Simulation summary

DD-r²SCAN gives v_Ga–Si_Ga in InGaZnO4 (P2/m) (ordered cations, spin moment of 1 μB in the +1 charge state and 0 μB in the 0 charge state) (remark: one charge is never the lowest (negative U)) a mass-weighted atomic displacement between the relaxed +1 and 0 charge states of 3.76 amu^½ Å and a largest single-atom relaxation between charge states +1 and 0 of 0.29 Å.
HSE06 predicts that near-interfacial oxygen vacancy in the HfO2/GaN(0001) system (HfO2/GaN interface #1 (Ga-polar, (0001)), 3.3 Å on the amorphous HfO2 side, bonded to 4 Hf) (remark: one site in one model; one charge is only metastable; the glass itself may hold the carrier; not converged with the cell's size; this method missed its lab check; includes rebonding) has a ΔQ between the relaxed geometries of charge states -1 and -2 of 18.6 amu^½ Å.
r2SCAN gives Y on Ge's site in α-quartz GeO2 (P3121) (net spin 2 μB at charge +1 and 1 μB at charge 0) (remark: it has rearranged away from the named sites; the same atoms are lower as another defect; the spin is unsure) a mass-weighted atomic displacement between the relaxed +1 and 0 charge states of 7.88 amu^½ Å and a largest single-atom relaxation between charge states +1 and 0 of 0.52 Å.
HISS predicts that the point defect Ni_Ti in rutile TiO2 (P42/mnm) (total magnetization (μB): 2 for q = +2, 1 for q = +1) (remark: the same atoms are lower as another defect; the spin is unsure; one charge is never the lowest (negative U); depends on the cell's size) has a mass-weighted atomic displacement between the relaxed +2 and +1 charge states of 2.91 amu^½ Å and a largest single-atom relaxation between charge states +2 and +1 of 0.22 Å.
HISS predicts that the point defect Zn_Y in bixbyite Y2O3 (at the Y site with 6 O neighbors (average distance 2.28 Å), spin moment 3 μB in the +2 charge state and 2 μB in the +1 charge state, with the +1 charge state in a metastable structure) (remark: the same atoms are lower as another defect; the spin is unsure) has a mass-weighted atomic displacement between the relaxed +2 and +1 charge states of 3.09 amu^½ Å and a largest single-atom relaxation between charge states +2 and +1 of 0.18 Å.
HISS gives Si_Hf–Si_Hf in monoclinic HfO2 (total magnetization (μB): 1 for q = -1, 0 for q = -2) (remark: one charge is never the lowest (negative U)) a mass-weighted atomic displacement between the relaxed -1 and -2 charge states of 2.24 amu^½ Å and a largest single-atom relaxation between charge states -1 and -2 of 0.19 Å.
r2SCAN predicts that the point defect Ag_Ga in CuAu-I ordered InGaAs2 (P-4m2) (total magnetization (μB): 1 for q = -1, 0 for q = -2) (remark: one charge would lose its carrier to a band) has a mass-weighted atomic displacement between the relaxed -1 and -2 charge states of 2.04 amu^½ Å and a largest single-atom relaxation between charge states -1 and -2 of 0.07 Å.
HSE06 predicts that interstitial Si near the interface of Si4O5N2 on Si(001) (4.4 Å into the amorphous Si4O5N2 from interface 1, bonded to 1 N + 1 O at charge +2, bonded to 1 H + 1 N + 1 O + 1 Si at charge 0) (remark: one site in one model; one charge is only metastable; the defect moves or rebonds away from this site; this method missed its lab check; includes rebonding) has a ΔQ between the relaxed geometries of charge states +2 and 0 of 24.0 amu^½ Å.
r2SCAN predicts that N_i–C_Si in Si (total magnetization (μB): 0 for q = +1, 1 for q = 0) has a mass-weighted atomic displacement between the relaxed +1 and 0 charge states of 1.74 amu^½ Å and a largest single-atom relaxation between charge states +1 and 0 of 0.30 Å.
HISS predicts that v_Ga–Be_Ga in GaAs (spin magnetic moments of 0 and 1 μB in charge states 0 and -1, respectively, metastable in charge state -1) (remark: the same atoms are lower as another defect; the spin is unsure; may be a broken-symmetry spin state) has a mass-weighted atomic displacement between the relaxed 0 and -1 charge states of 3.86 amu^½ Å and a largest single-atom relaxation between charge states 0 and -1 of 0.28 Å.
HSE06 predicts that oxygen vacancy near the interface of germanium (110) with GeO2 (5.2 Å from interface 1 in a-GeO2, coordinated by 2 Ge) (remark: one site in one model; one charge is only metastable; this method missed its lab check; includes rebonding) has a ΔQ between the relaxed geometries of charge states +1 and 0 of 16.4 amu^½ Å.
HSE06 predicts that the point defect Ru_Zn in ZnO (spin magnetic moments of 4 and 5 μB in charge states +2 and +1, respectively, metastable in charge state +2) has a mass-weighted atomic displacement between the relaxed +2 and +1 charge states of 7.20 amu^½ Å and a largest single-atom relaxation between charge states +2 and +1 of 0.90 Å.
HSE06 predicts that the point defect Ta_i in GaN (total magnetization (μB): 0 for q = +3, 1 for q = +2) (remark: the same atoms are lower as another defect) has a mass-weighted atomic displacement between the relaxed +3 and +2 charge states of 4.15 amu^½ Å and a largest single-atom relaxation between charge states +3 and +2 of 0.28 Å.
HSE06 gives interstitial H near the HfO2/GaAs(110) interface (0.0 Å into the GaAs from interface 2, the lower (110) face of GaAs against HfO2, bonded to 1 H at charge +1, bonded to 1 Hf at charge -1) (remark: one site in one model; the defect moves or rebonds away from this site; this method missed its lab check; includes rebonding) a ΔQ between the relaxed geometries of charge states +1 and -1 of 13.2 amu^½ Å.
HSE06 predicts that Au on Al's site in alpha-Al2O3 (R-3c) (net spin 0 μB at charge +2 and 1 μB at charge +1) has a mass-weighted atomic displacement between the relaxed +2 and +1 charge states of 1.55 amu^½ Å and a largest single-atom relaxation between charge states +2 and +1 of 0.16 Å.
r2SCAN gives the point defect v_Ga in GaP (total magnetization (μB): 1 for q = -2, 0 for q = -3) a mass-weighted atomic displacement between the relaxed -2 and -3 charge states of 2.23 amu^½ Å and a largest single-atom relaxation between charge states -2 and -3 of 0.17 Å.
HSE06 predicts that Ge_2O≡Ge dangling bond near the Ge(001)/SiO2 interface (in the germanium, 0.6 Å away from interface 1) (remark: one site in one model; this method failed its lab check on Si and SiC; includes rebonding) has a ΔQ between the relaxed geometries of charge states +1 and -1 of 12.9 amu^½ Å.
HSE06 predicts that interstitial oxygen near the interface of an Al2O3 layer on As-terminated In0.5Ga0.5As(001) (3.1 Å into the In0.5Ga0.5As from interface 1, the upper As-terminated (001) face of In0.5Ga0.5As against Al2O3, bonded to 1 As + 1 Ga at charge 0, bonded to 1 Al + 1 Ga at charge -2) (remark: one site in one model; one charge is only metastable; its depth differs with its charge; this method missed its lab check; includes rebonding) has a ΔQ between the relaxed geometries of charge states 0 and -2 of 20.6 amu^½ Å.
DD-r²SCAN predicts that Zn on Ga's site in beta-Ga2O3 (C2/m) (on the Ga site with 4 O neighbours at a mean 1.84 Å, net spin 2 μB at charge +1 and 1 μB at charge 0, in a metastable form at charge 0) has a mass-weighted atomic displacement between the relaxed +1 and 0 charge states of 2.69 amu^½ Å and a largest single-atom relaxation between charge states +1 and 0 of 0.20 Å.
HSE06 predicts that H_i–Si_N in β-Si3N4 (on N bonded to 3 Si at 1.74 Å on average, magnetization 1 μB per cell at charge +1 and 0 μB per cell at charge 0) (remark: one charge is never the lowest (negative U)) has a mass-weighted atomic displacement between the relaxed +1 and 0 charge states of 2.56 amu^½ Å and a largest single-atom relaxation between charge states +1 and 0 of 0.36 Å.
r2SCAN gives the point defect v_Ti in tetragonal SrTiO3 (spin magnetic moments of 1 and 0 μB in charge states -1 and -2, respectively, metastable in charge state -2) (remark: one charge is never the lowest (negative U); depends on the cell's size; may include a distortion of the host itself) a mass-weighted atomic displacement between the relaxed -1 and -2 charge states of 3.32 amu^½ Å and a largest single-atom relaxation between charge states -1 and -2 of 0.31 Å.
HSE06 gives v_Si–Ge_Si in 4H-SiC (Si_k–Si_k site pair, M(q = -2) = 2 μ_B, M(q = -3) = 1 μ_B) (remark: the spin is unsure; the pair isn't bound at some charges) a mass-weighted atomic displacement between the relaxed -2 and -3 charge states of 0.71 amu^½ Å and a largest single-atom relaxation between charge states -2 and -3 of 0.07 Å.
r2SCAN gives F_i–Hf_Si in alpha-quartz SiO2 (P3221) (spin magnetic moments of 0 and 1 μB in charge states +1 and 0, respectively, metastable in charge state 0) (remark: it has rearranged away from the named sites; the same atoms are lower as another defect; one charge would lose its carrier to a band) a mass-weighted atomic displacement between the relaxed +1 and 0 charge states of 19.42 amu^½ Å and a largest single-atom relaxation between charge states +1 and 0 of 1.36 Å.
HSE06 gives an O vacancy near the interface of amorphous SiO2 on β-Ga2O3(-201) (1.7 Å into the β-Ga2O3 from interface 2, at a site bonded to 3 Ga) (remark: one site in one model; a nearby site is lower; a lower state of another sort isn't counted; not converged with the cell's size; this method missed its lab check; includes rebonding) a ΔQ between the relaxed geometries of charge states +2 and 0 of 12.3 amu^½ Å.
HSE06 gives the point defect v_Sc in cubic Sc2O3 (Ia-3) (at the Sc site with 6 O neighbors (average distance 2.12 Å), spin moment 0 μB in the -1 charge state and 1 μB in the -2 charge state, with the -2 charge state in a metastable structure) (remark: one charge is never the lowest (negative U)) a mass-weighted atomic displacement between the relaxed -1 and -2 charge states of 5.25 amu^½ Å and a largest single-atom relaxation between charge states -1 and -2 of 0.80 Å.
r2SCAN gives Mg on C's site next to a vacancy of C in C (Fd-3m) (net spin 1 μB at charge +1 and 0 μB at charge 0) (remark: the spin is unsure; may be a broken-symmetry spin state) a mass-weighted atomic displacement between the relaxed +1 and 0 charge states of 0.29 amu^½ Å and a largest single-atom relaxation between charge states +1 and 0 of 0.03 Å.
DD-r²SCAN predicts that N on O's site next to a vacancy of In in bixbyite In2O3 (Ia-3) (on the In site with 6 O neighbours at a mean 2.19 Å, net spin 0 μB at charge +2 and 1 μB at charge +1) (remark: it has rearranged away from the named sites; one charge is never the lowest (negative U)) has a mass-weighted atomic displacement between the relaxed +2 and +1 charge states of 3.03 amu^½ Å and a largest single-atom relaxation between charge states +2 and +1 of 0.25 Å.
HISS predicts that the point defect Ta_Hf in HfZrO4 (Pc) (total magnetization (μB): 0 for q = -3, 1 for q = -4) has a mass-weighted atomic displacement between the relaxed -3 and -4 charge states of 7.45 amu^½ Å and a largest single-atom relaxation between charge states -3 and -4 of 0.42 Å.
HSE06 predicts that near-interfacial oxygen vacancy in the SiO2/GaN(1-100) system (3.9 Å from interface 1 in a-SiO2, coordinated by 2 Si) (remark: one site in one model; a metastable level; this method missed its lab check; includes rebonding) has a ΔQ between the relaxed geometries of charge states +2 and +1 of 9.6 amu^½ Å.
HSE06 predicts that oxygen interstitial close to the amorphous Al2O3/amorphous InGaZnO4 interface (1.5 Å into the amorphous InGaZnO4 from interface 2, bonded to 1 In + 2 O at charge +2, bonded to 1 Al + 1 Ga + 1 In + 1 Zn at charge -2) (remark: one site in one model; a metastable level; the glass itself may hold the carrier; its depth differs with its charge; this method missed its lab check; includes rebonding) has a ΔQ between the relaxed geometries of charge states 0 and -1 of 14.1 amu^½ Å.
HSE06 gives O_i–H_i in zincblende SiGe (F-43m) (ordered alloy, total magnetic moment 0 μB for q = +1 and 1 μB for q = 0, metastable configuration for q = +1) (remark: one charge is never the lowest (negative U)) a mass-weighted atomic displacement between the relaxed +1 and 0 charge states of 4.78 amu^½ Å and a largest single-atom relaxation between charge states +1 and 0 of 0.46 Å.
DD-r²SCAN predicts that the point defect N_O in zircon (ZrSiO4) (spin magnetic moments of 1 and 0 μB in charge states +2 and +1, respectively, metastable in charge state +1) (remark: one charge is never the lowest (negative U); the same atoms are lower as another defect) has a mass-weighted atomic displacement between the relaxed +2 and +1 charge states of 1.84 amu^½ Å and a largest single-atom relaxation between charge states +2 and +1 of 0.12 Å.